Calculated properties

crystal, case, method, remark, isotropic hyperfine parameter a for ⁴⁷Ti [MHz], ⁴⁷Ti anisotropic hyperfine coupling b (A∥ = a + 2b) [MHz], C_Q(⁴⁷Ti) [MHz], EFG asymmetry parameter η, atomic spin population (Voronoi partitioning) [electrons], spin-up minus spin-down s occupation in the atom's PAW sphere [electrons]
rutile (titania), "Ga_{Ti}–Ga_{Ti}, charge -1, spin 1/2, about C2 symmetry, nucleus: Ti with 6 O at 1.82 to 2.16 Å, 2.16 Å from the atom with the most spin", HSE, this charge is never the stable one, 2.57, -0.15, -14.3, 0.21, -0.018, -0.001